DFT (PBEsol) run on WCoPt2 intermetallic [I4/mmm], antiferromagnetic order between adjacent (001) planes finished: lattice constant a = 3.765 Å, lattice constant c = 7.795 Å, density = 19.03 g/cm³, mean distance to the nearest neighbour = 2.662 Å
DFT (PBEsol) run on HfCrAl6 intermetallic [P4/mmm], ferromagnetic alignment finished: lattice constant a = 3.848 Å, lattice constant c = 8.398 Å, density = 5.239 g/cm³, mean distance to the nearest neighbour = 2.721 Å
DFT (r2SCAN) run on barium molybdenum nitride (Ba3MoN3) [Cmcm] finished: lattice constant a = 9.249 Å, lattice constant b = 11.43 Å, lattice constant c = 5.934 Å, density = 5.825 g/cm³, mean distance to the nearest neighbour = 2.257 Å
DFT (r2SCAN) run on Sc4Te3Se [Cmmm], -1.2% [100] uniaxial strain finished: lattice constant a = 8.109 Å, lattice constant b = 11.62 Å, lattice constant c = 4.118 Å, density = 5.494 g/cm³, mean distance to the nearest neighbour = 2.790 Å, shortest distance from Sc to its first shell of neighbours = 2.671 Å
DFT (PBEsol) run on europium copper arsenide (EuCuAs) [I41md] finished: lattice constant a = 4.106 Å, lattice constant c = 14.29 Å, density = 8.008 g/cm³, mean distance to the nearest neighbour = 2.627 Å, shortest distance from Cu to another atom = 2.373 Å
DFT (r2SCAN) run on Cu2ZnGeSTe3 [Amm2], at 3 GPa finished: lattice constant a = 8.250 Å, lattice constant b = 8.136 Å, lattice constant c = 11.35 Å, density = 5.928 g/cm³, mean distance to the nearest neighbour = 2.369 Å, shortest distance from S to its first shell of neighbours = 2.224 Å
DFT (r2SCAN) run on kotulskite (PdTe) [P63/mmc] finished: lattice constant a = 4.184 Å, lattice constant c = 5.741 Å, density = 8.929 g/cm³, mean distance to the nearest neighbour = 2.810 Å, shortest distance from Pd to another atom = 2.810 Å [experiment: a = 4.135, c = 5.674 Å (NiAs type), density 9.18 g/cm³ (kotulskite, nickeline type)]
DFT (r2SCAN) run on AuCu3 intermetallic [I4/mmm], +4.5% [001] uniaxial strain finished: lattice constant a = 3.678 Å, lattice constant c = 7.805 Å, density = 12.19 g/cm³, mean distance to the nearest neighbour = 2.601 Å, shortest distance from Cu to its first shell of neighbours = 2.601 Å, longest distance from Cu to its first shell of neighbours = 2.681 Å